At the MACE-MPA-0 (machine-learned potential) level, orthorhombic Nb$_3$V$_2$W$_3$ (Cmmm) shows a transverse elastic wave velocity in the polycrystal of 2.415 km/s and a Θ$_D$ (elastic) of 319.5 K.